Computed values

Calculations on the PtSe2(1L)/Ga2Se3(1L) stack (polar Ga2Se3, α-In2Se3 prototype) (1×1 on 1×1 cells, the polar layer strained to fit, the polar layer's dipole away from PtSe2, which lies on its sixfold side) with rev-vdW-DF2 (remark: not checked against measurements) yield a valence band edge referenced to the upper vacuum level of -5.716 eV and a conduction band edge with respect to the vacuum level above the slab of -5.122 eV.